NiBe (Pm-3m) by r2SCAN -> formation energy -0.5 eV per atom